First-principles data

When PdSc6Si2 [P-62m] is calculated with SevenNet-l3i5 (machine-learned potential) (remark: without LO-TO splitting), the maximum zone-center phonon frequency (no LO-TO splitting) is 242 cm^-1.
When Al4CoRh2Ir(10-10) [R-3m] (3.6 Å thin film) is calculated with PBEsol, the net spin moment is 0.12 μB/atom.
We ran r2SCAN on the (010) surface of Sr2CdTeO6 [C2/m] (11.5 Å film) and found that its electron affinity (EA) is 4.40 eV.
We ran r2SCAN on a sulfur-for-tellurium substitution (site 4 of 5) in Hg3Cd3SeTe5 [Cm] (20% S-doped) and found that its calculated HOMO-LUMO gap is 0.063 eV.
We ran r2SCAN on GaZnPdRh(110) [P4mm] (6.4 Å thin film) and found that its N(E) within ~0.2 eV of EF is 0.338 states/eV per atom.
When a neutral niobium antisite on the titanium site in TiSi2NbC4 [P3m1] (32-atom cell, chemical potentials of the pure elements) is calculated with SevenNet-0 (machine-learned potential), the defect formation energy is 0.66 eV.
When NiPd2(001) [I4/mmm] (21.8 Å thin film) is calculated with LDA, the net spin moment is 0.47 μB/atom.
We ran r2SCAN on Al3NiSc3Si2(10-10) [P-62m] (22.7 Å thin film) and found that its work function is 3.41 eV.
When an yttrium-for-barium substitution in BaTeSe2 [P4mm] (1 out of 8) is calculated with r2SCAN+SOC (remark: doubtful: it includes the strain energy of another functional's geometry), the substitution energy is 1.07 eV.
We ran PET-OMat-S (machine-learned potential) on Zn5Ir4(110) [I4/mmm] (5.6 Å thin film) and found that its surface energy is 2.05 J/m2.
When rock-salt AmP(110) (11.9 Å thin film) is calculated with HSE06, the net spin moment is 3.00 μB/atom.
We ran MACE-MPA-0 (machine-learned potential) on Ta substituting for Ti in TiFe4In [F-43m] (1 in 4) and found that its substitution energy is 0.36 eV.
When a neutral platinum-site vacancy (site 2 of 4) in Pt9TaY2 [P4/mmm] (24-atom supercell) is calculated with HSEsol, the N(E) within ~0.4 eV of EF is 0.288 states/eV per atom.
We ran HSE06 on Nb2Ta2Hf(11-20) [R-3m] (11.7 Å thin film) and found that its N(E) within ~0.2 eV of EF is 1.147 states/eV per atom.
We ran GW (G₀W₀@r2SCAN) on Sr2CN2F2(11-20) [P-3m1] (6.0 Å thin film) (remark: doubtful) and found that its calculated lowest direct band-gap energy E_dir is 5.194 eV.
We ran r2SCAN+D3(BJ) on an antimony-for-sulfur substitution (site 2 of 7) in W3TaS7Se [Cm] (1 out of 14) and found that its N(E) within ~0.4 eV of EF is 0.385 states/eV per atom.